First-principles data

HSE06 on r2SCAN geometries run on SiC (space group F-43m), As on Si's site at the Si core of the 90° Shockley partial, Burgers vector 1/6⟨112⟩, line along ⟨110⟩, glide plane (111), core structure: glide set, with the double-period reconstruction, one defect per 12.3 Å of line (remark: the same calculation in r2SCAN missed its lab check in Si) finished: binding energy to the dislocation (positive if they attract, charge +1) = 0.86 eV